Relaxed structures from a DFT study of C on Si's site near the interface of SiO2 on 4H-SiC(1-100)

They can include metastable forms and reference structures, such as a clean host or a free molecule. Learned potentials proposed many of the starting structures, and made any amorphous part.

A periodic cell (C161H8O138Si223, charge -2), relaxed in HSE06:
530
Lattice="12.3112 10.0772 0 -12.3112 10.0772 0 -0.1149 0.7693 25.09" pbc="T T T"
Si -4.662 5.158 0.198
C -4.534 7.065 0.213
C 7.758 7.076 0.235
C -7.69 7.188 0.165
H -9.249 10.043 0.181
H 3.073 9.994 0.198
Si -4.78 15.256 0.199
Si 4.539 15.352 0.183
Si 1.647 5.293 0.276
C 1.525 7.184 0.28
Si 1.477 15.371 0.331
C 1.5 17.261 0.252
Si -1.491 5.146 0.363
C -1.549 7.038 0.38
C 4.633 6.979 0.379
Si -1.594 15.223 0.384
C -1.565 17.115 0.386
C 4.628 5.494 1.011
Si 3.113 2.861 1.056
C -3.118 4.541 1.129
Si -9.241 7.768 1.136
Si -6.13 7.774 1.064
Si 6.169 7.757 1.146
Si 6.104 12.735 1.134
Si -6.233 12.831 1.124
Si 3.036 12.857 1.139
C 6.09 14.634 1.05
C -6.336 14.718 1.077
Si -3.098 2.695 1.235
Si 0.04 2.668 1.155
C 0.086 4.549 1.165
C 3.223 4.749 1.184
Si 0.002 7.749 1.195
Si 3.089 7.735 1.199
Si -3.078 7.758 1.209
Si 9.214 7.751 1.222
C -9.245 9.632 1.201
C -0.056 9.634 1.216
C 3.071 9.616 1.228
C 6.188 9.642 1.234
C -6.126 9.653 1.171
C -3.104 9.657 1.199
C 9.209 9.652 1.21
Si -0.011 12.723 1.173
Si -3.135 12.79 1.239
C -3.202 14.631 1.152
C -0.018 14.612 1.187
C 3.041 14.753 1.194
Si -0.024 17.845 1.193
C -0.053 19.725 1.208
C 1.588 2.122 2.014
Si -10.778 10.303 2.038
Si -7.699 10.3 2.022
C -7.739 12.185 2.013
C 1.539 12.163 2.044
C 4.56 12.176 2.021
C -1.534 2.09 2.072
Si -4.64 10.29 2.095
Si -1.572 10.267 2.106
Si 1.521 10.263 2.056
Si 4.608 10.272 2.055
Si 7.688 10.265 2.123
Si 10.747 10.272 2.106
C -4.684 12.191 2.071
C -1.564 12.163 2.082
C 7.652 12.163 2.073
Si 6.009 5.269 2.839
Si -6.187 5.211 2.873
Si -3.104 5.213 2.913
Si 0.024 5.202 2.942
Si 3.125 5.276 2.94
C -6.15 7.112 2.858
C 6.179 7.145 2.933
Si -3.162 15.292 2.937
C 3.065 17.218 2.924
C -3.09 7.109 2.958
C -0.011 7.105 2.959
C 3.06 7.154 2.984
Si -0.03 15.281 2.956
Si 3.053 15.331 2.954
C -3.093 17.192 2.975
C -0.015 17.183 2.952
Si -1.543 2.713 3.829
Si 1.546 2.729 3.8
C -4.649 4.597 3.799
C -1.556 4.598 3.809
Si -4.635 7.741 3.809
Si -1.547 7.734 3.839
Si 1.524 7.75 3.848
Si 7.683 7.745 3.848
Si -7.695 7.759 3.781
Si 4.618 7.76 3.812
C -10.794 9.644 3.819
C -7.701 9.644 3.807
C -4.632 9.629 3.85
C 1.509 9.643 3.842
C 4.606 9.653 3.84
Si -7.727 12.796 3.8
Si -4.664 12.819 3.83
Si -1.568 12.789 3.839
Si 1.52 12.786 3.821
Si 4.582 12.789 3.803
Si 7.668 12.786 3.828
C -4.685 14.694 3.829
C -1.585 14.675 3.824
C 1.518 14.678 3.847
C 4.596 14.68 3.808
Si -1.554 17.814 3.844
Si 1.523 17.834 3.821
C 1.542 4.61 3.853
C 4.59 4.585 3.866
C -1.565 9.625 3.864
C 7.693 9.638 3.882
C 10.755 9.628 3.864
Si -0.011 0.195 4.718
C -0.005 2.09 4.704
Si -9.249 10.27 4.695
Si -6.175 10.274 4.706
Si -3.1 10.269 4.732
Si -0.023 10.268 4.727
Si 3.056 10.267 4.712
Si 6.14 10.271 4.721
Si 9.226 10.27 4.743
C -9.254 12.157 4.704
C -6.188 12.159 4.698
C -3.108 12.164 4.719
C -0.024 12.166 4.716
C 3.052 12.165 4.707
C 6.127 12.166 4.695
C 9.221 12.167 4.716
Si -4.641 5.231 5.578
Si -1.557 5.229 5.587
Si 1.52 5.229 5.613
Si 4.598 5.225 5.601
C -7.705 7.128 5.573
C -4.636 7.123 5.59
C -1.557 7.12 5.615
C 1.514 7.126 5.632
C 4.606 7.127 5.604
C 7.683 7.126 5.622
Si -4.649 15.307 5.588
Si -1.574 15.306 5.598
Si 1.511 15.309 5.615
Si 4.597 15.309 5.58
C -1.555 17.198 5.62
C 1.52 17.204 5.609
Si -3.089 2.712 6.484
Si -0.021 2.713 6.473
C -3.096 4.601 6.476
C -0.034 4.601 6.501
C 3.057 4.601 6.514
Si -9.245 7.748 6.478
Si -3.096 7.748 6.486
Si -0.025 7.746 6.508
Si 3.065 7.744 6.493
Si 6.142 7.747 6.486
Si -6.17 7.751 6.468
C -9.255 9.634 6.479
C -6.172 9.636 6.481
C -3.092 9.636 6.505
C -0.026 9.636 6.505
C 3.051 9.636 6.493
C 6.14 9.639 6.494
C 9.228 9.639 6.514
Si -9.26 12.789 6.465
Si -6.18 12.789 6.456
Si -3.099 12.791 6.487
Si -0.032 12.79 6.482
Si 3.048 12.788 6.47
Si 6.134 12.787 6.456
C -6.182 14.674 6.487
C -3.1 14.678 6.496
C -0.037 14.679 6.501
C 3.059 14.679 6.495
C 6.129 14.675 6.462
Si -3.093 17.825 6.5
Si -0.023 17.825 6.501
C -0.018 19.713 6.497
Si -7.715 10.266 7.348
C -7.716 12.159 7.328
C 4.596 12.16 7.325
C 7.674 12.163 7.349
C -1.55 2.094 7.392
C 1.505 2.083 7.356
Si -10.795 10.268 7.369
Si -4.634 10.27 7.366
Si -1.556 10.272 7.393
Si 1.51 10.266 7.376
Si 4.595 10.264 7.356
Si 7.682 10.268 7.37
Si 10.764 10.272 7.393
C -4.641 12.161 7.355
C -1.557 12.17 7.398
C 1.501 12.162 7.358
C -6.163 7.12 8.241
Si -6.183 15.305 8.24
Si 6.128 15.306 8.226
Si -3.096 5.233 8.253
Si -0.046 5.229 8.277
Si 3.056 5.225 8.286
C -3.097 7.125 8.266
C -0.037 7.122 8.295
C 3.063 7.121 8.283
C 6.149 7.12 8.258
Si -3.097 15.309 8.264
Si -0.047 15.307 8.28
Si 3.058 15.304 8.277
C -3.092 17.202 8.278
C -0.032 17.2 8.29
C 3.067 17.198 8.269
Si 1.491 2.701 9.119
C -4.65 4.599 9.089
Si -7.685 7.736 9.135
Si 4.625 7.734 9.146
Si -4.633 7.752 9.144
C -7.71 9.619 9.118
C -4.626 9.637 9.141
C 4.6 9.619 9.124
C 7.687 9.637 9.144
Si -7.714 12.786 9.074
Si -4.643 12.789 9.117
Si 1.49 12.778 9.121
Si 4.598 12.785 9.072
Si 7.67 12.789 9.112
C -4.649 14.676 9.105
C 1.493 14.668 9.147
Si 1.518 17.824 9.149
Si -1.553 2.717 9.175
C -1.582 4.609 9.208
C 1.489 4.591 9.152
C 4.611 4.597 9.175
Si 1.514 7.745 9.154
Si -1.579 7.752 9.181
Si 7.681 7.751 9.152
C -10.804 9.633 9.152
C -1.552 9.642 9.175
C 1.503 9.633 9.158
C 10.765 9.642 9.175
Si -1.557 12.795 9.181
C -1.579 14.686 9.217
C 4.613 14.675 9.162
Si -1.574 17.829 9.184
C -9.255 12.126 9.907
C 3.057 12.126 9.904
C 6.115 12.15 9.949
Si -9.246 10.23 10.001
Si 3.063 10.229 10.004
Si -6.179 10.268 9.984
Si -3.092 10.279 10.04
Si 6.134 10.267 9.985
Si 9.222 10.278 10.036
C -6.198 12.15 9.954
C -3.112 12.161 10.019
C 9.201 12.161 10.012
C -0.011 2.1 10.102
Si -0.021 10.273 10.081
C -0.011 12.177 10.104
Si -0.017 20.35 10.077
Si -4.66 5.237 10.833
Si -4.661 15.313 10.845
Si 1.479 5.236 10.912
C -7.643 7.116 10.923
C -4.629 7.136 10.93
C 1.516 7.128 10.933
C 4.666 7.115 10.933
C 7.683 7.136 10.936
Si 1.483 15.314 10.911
C 1.521 17.204 10.929
Si 4.647 5.221 10.979
Si -1.596 5.259 11.009
C -1.603 7.153 10.989
Si -1.594 15.336 11.019
Si 4.651 15.299 10.969
C -1.598 17.23 10.993
Si -9.276 12.779 11.6
Si 3.037 12.777 11.598
C 3.03 4.589 11.739
Si -6.242 12.756 11.702
Si 6.07 12.754 11.698
C 3.036 14.665 11.733
C -3.192 4.566 11.776
Si 3.109 7.696 11.771
Si -6.134 7.808 11.821
Si -0.032 7.763 11.803
Si 6.176 7.807 11.824
C -9.235 9.57 11.787
C 3.076 9.57 11.789
C -6.172 9.681 11.752
C -3.089 9.699 11.831
C 6.141 9.681 11.753
C 9.222 9.698 11.825
Si -3.101 12.766 11.787
Si 9.211 12.764 11.781
C -3.192 14.646 11.789
C 6.209 14.627 11.843
Si -0.028 17.839 11.804
Si 3.114 17.774 11.765
Si -0.013 2.753 11.913
C -0.05 4.649 11.92
Si -3.138 7.823 11.865
C -0.019 9.628 11.881
Si -0.012 12.83 11.914
C -6.103 14.627 11.853
C -0.044 14.726 11.925
Si -3.136 17.9 11.865
C -0.016 19.703 11.876
C 1.614 2.052 12.642
Si -7.718 10.284 12.639
Si 4.594 10.281 12.639
C 1.616 12.13 12.641
C -7.797 12.173 12.582
C -4.707 12.2 12.628
C 4.517 12.171 12.578
C 7.605 12.2 12.623
C -1.575 2.086 12.704
Si -10.742 10.224 12.679
Si 1.571 10.224 12.682
Si -4.662 10.335 12.659
Si 7.651 10.334 12.658
C -1.574 12.166 12.707
Si -1.549 10.294 12.785
Si 10.76 10.29 12.774
O -3.619 4.944 13.129
O -3.62 15.016 13.145
O 3.27 6.923 13.224
O 3.286 17 13.218
O -0.083 7.103 13.303
O -0.073 17.176 13.305
Si 2.973 5.334 13.44
Si 2.989 15.411 13.434
O -5.925 7.508 13.451
O 6.384 7.506 13.453
O -3.342 7.571 13.497
Si -5.163 14.519 13.514
Si 7.153 14.523 13.502
O -3.342 17.646 13.496
Si 0.067 5.508 13.604
Si 0.083 15.582 13.611
H -1.642 2.473 13.729
H -1.639 12.556 13.731
O 2.117 2.525 13.924
O 2.12 12.608 13.921
O -4.997 12.908 13.868
O 7.316 12.913 13.861
H -7.678 9.833 14.045
H 4.635 9.834 14.045
Si -8.556 12.858 14.114
Si 3.759 12.856 14.109
O 1.547 5.248 14.181
O -10.592 9.72 14.212
O -4.703 9.731 14.174
O 1.731 9.725 14.216
O 7.611 9.728 14.173
O 1.566 15.327 14.181
O 3.983 4.405 14.318
Si -4.655 8.105 14.323
Si 7.655 8.102 14.321
O 10.801 9.807 14.34
O 3.998 14.479 14.31
O -1.495 9.835 14.361
O -5.68 5.114 14.841
O -0.95 5.098 14.787
O -0.914 15.165 14.811
O -5.702 15.18 14.85
O -8.13 12.167 15.482
O 4.176 12.16 15.478
O 2.792 7.748 15.739
Si 1.763 9.006 15.66
O 2.768 17.819 15.737
Si 1.741 19.079 15.655
O -4.655 7.83 15.916
O 7.651 7.818 15.911
O 0.236 8.531 15.947
Si -1.127 9.414 15.886
O 0.218 18.592 15.94
Si -1.143 19.481 15.869
Si -1.009 4.672 16.346
O -1.323 3.087 16.405
O -7.265 6.409 16.424
Si -0.976 14.752 16.373
Si -6.227 15.236 16.375
Si 6.081 15.24 16.356
O 5.072 6.422 16.456
O -1.284 13.166 16.451
O -2.353 8.674 16.6
O -2.372 18.766 16.604
O -10.049 10.094 16.745
O 2.28 10.099 16.749
O 11.523 10.7 16.734
Si -8.345 7.527 16.819
Si 3.979 7.533 16.838
O -0.799 10.694 16.794
Si -8.155 12.916 16.919
Si 4.184 12.91 16.912
O 5.469 13.862 16.936
O -6.88 13.881 16.965
O 2.886 3.814 17.096
O 0.409 4.919 17.112
O -2.23 5.416 17.079
O -7.706 9.024 17.074
O 4.619 9.03 17.088
O 2.947 13.93 17.108
O -2.195 15.505 17.094
O -4.93 5.294 17.25
Si -3.804 8.348 17.236
Si 8.489 8.344 17.234
O 0.444 14.999 17.151
O -4.896 15.32 17.236
Si -0.684 2.027 17.447
Si -0.614 12.106 17.474
Si -8.738 10.144 17.71
Si 3.584 10.143 17.725
O 0.933 12.497 17.717
O 0.842 2.433 17.772
Si 1.473 3.926 17.859
O -8.149 11.639 17.918
O 4.174 11.644 17.923
Si 1.526 13.998 17.853
Si -3.551 5.517 18.005
O -4.531 9.629 17.963
O 7.737 9.61 17.961
Si -3.533 15.589 18.006
O 3.241 7.114 18.215
O 3.249 17.179 18.209
O -3.641 7.129 18.327
O -3.65 17.199 18.316
O -1.45 2.068 18.855
O -1.275 12.21 18.932
O -3.505 4.338 19.134
O -3.455 14.425 19.145
O -9.132 9.589 19.178
O 3.182 9.592 19.19
O 1.747 4.378 19.369
O 1.8 14.403 19.388
Si -4.309 10.197 19.506
Si 7.942 10.168 19.511
Si -8.995 8.013 19.552
Si 3.306 8.009 19.572
O -2.742 9.784 19.646
O 9.511 9.75 19.65
O 7.782 11.837 19.761
O -4.44 11.854 19.783
O -7.522 7.765 20.15
O 4.776 7.764 20.164
Si -3.781 13.322 20.326
Si 8.457 13.299 20.298
O 2.031 7.632 20.446
O -0.644 8.164 20.383
O 2.049 17.695 20.44
O -0.655 18.225 20.375
Si -1.157 2.132 20.453
O -5.328 9.305 20.456
O 6.945 9.283 20.474
Si -1.045 12.238 20.537
O 0.014 3.129 20.835
Si -1.659 9.374 20.774
Si -1.693 19.435 20.76
Si 1.106 4.319 20.868
Si 1.195 14.417 20.889
O 11.477 10.715 20.994
O 0.182 13.165 21.017
O -2.528 2.72 21.068
O 0.342 5.752 21.069
Si 0.59 7.346 21.105
Si 6.075 8.002 21.085
Si -6.227 8.064 21.069
O -0.799 10.726 21.058
O -2.422 12.869 21.085
O 0.388 15.818 21.066
Si 0.592 17.428 21.08
O 6.946 6.638 21.173
O -5.402 6.675 21.244
O -4.539 14.241 21.446
O 7.723 14.26 21.421
O 2.185 3.923 21.965
O -2.66 8.978 21.97
O 9.657 8.974 21.984
O 2.422 14.222 21.961
Si -4.534 5.644 22.165
Si -4.556 15.714 22.173
O -3.095 6.424 22.346
O -3.11 16.508 22.354
O -6.843 8.341 22.525
O 0.621 7.932 22.594
O 5.526 8.216 22.569
O 0.64 17.978 22.581
O 4.188 5.34 23.102
Si -2.948 7.88 23.086
O -9.37 8.981 23.142
Si -2.964 17.953 23.099
O 2.99 8.845 23.197
Si 2.89 4.552 23.331
Si 2.738 14.586 23.512
Si -7.83 8.938 23.632
O -4.997 5.462 23.72
Si 4.514 8.649 23.728
Si 1.451 8.76 23.69
O -11.556 10.297 23.694
O 0.819 10.29 23.723
O -4.999 15.558 23.722
Si 1.41 18.875 23.663
O -7.311 10.486 23.752
O 4.088 15.496 23.763
O 1.588 5.471 23.874
O -4.322 8.221 23.923
O 5.006 10.249 23.881
O -1.788 10.942 23.922
O 10.494 10.943 23.923
O -4.637 10.977 23.885
O 7.645 10.953 23.905
O 1.455 15.498 23.924
H -1.583 5.506 24.039
O 7.999 8.254 23.954
O -1.677 8.109 24.063
H -1.651 15.574 24.064
O -1.674 18.17 24.066
O 2.947 3.335 24.537
Si -0.324 1.046 24.582
Si -0.292 11.099 24.588
Si 6.164 11.099 24.61
Si -6.118 11.207 24.573
Si -3.215 11.29 24.625
Si 9.069 11.274 24.632
O 2.862 13.342 24.581
O -0.083 2.656 24.776
O -0.069 12.722 24.788
O 5.92 12.719 24.767
O -6.331 12.801 24.766
O -3.203 12.908 24.833
O 9.08 12.897 24.828
